{"formula": "tetragonal CaSnTe2", "sg": "P4/mmm, #123", "xc": "RPA@r²SCAN", "energy of formation [eV/atom]": -1.06}
{"formula": "tetragonal CsMgP", "sg": "P4/nmm, #129", "xc": "r2SCAN", "energy of formation [eV/atom]": -0.78}
{"formula": "tetragonal KLi2SbS4", "sg": "I-42m, #121", "xc": "r²SCAN+D4", "remark": "doubtful: it includes the strain energy of another functional's geometry", "energy of formation [eV/atom]": -1.08}
{"formula": "MgCd3Te2S2", "sg": "Fmm2", "xc": "LDA", "remark": "doubtful: it includes the strain energy of another functional's geometry", "energy of formation [eV/atom]": -0.62}